formula & case & method & remark & doping-induced change in the vacuum-level step (face with the higher undoped vacuum level minus face with the lower) [eV] \\
\hline
a free-standing (001) film of 6 cation layers cut from monoclinic (P21/c) Hf0.5Zr0.5O2 & Hf and Zr in alternate planes, 2×1 cell, bare, doped with 2 Gd for Hf and 1 O vacancy per 53 Å² cell, dopants in the middle layers & r2SCAN+rVV10 & not checked against measurements; its sign can depend on which middle layer the dopants took & -0.61 \\